Computed values

At the r2SCAN+U+rVV10 level, BiNi3O6 in C2 shows a calculated Eg^dir of 0.74 eV.
According to hybrid DFT (HSE06), ordered Na0.5Li0.5TiHF6 in P1 has a calculated Eg^dir of 6.66 eV.